Calculated properties

* ScCoP (space group Pnma, No. 62), (0 1 0) surface plane, 9.3 Å thick film: LDA WF 4.14 eV
* Zr3C2Si (space group P6_3/mmc, No. 194): r2SCAN cell parameter a 3.343 Å, c-axis lattice parameter 18.87 Å